Q: What does r2SCAN+rVV10 give for a neutral B atom on Ga's site in GaP(001) 2×2 surface under H coverage (1.18 nm² periodic cell with one H atom on every dimer)?
A: The average B–host bond length for B in the second atomic layer is 2.06 Å, the mean B-host bond length, fourth atomic layer is 2.03 Å, the average B–host bond length for B in the sixth atomic layer is 2.06 Å, the mean length of the B atom's bonds to the host (in the eighth atomic layer) is 2.06 Å and the mean length of the B atom's bonds to the host (in the tenth atomic layer) is 2.06 Å.